DFT results

compound  space group  functional  formation enthalpy [eV per atom]
monoclinic Sr6Ca2Co5Fe3O24  P2, monoclinic  DFT-r2SCAN  -2.1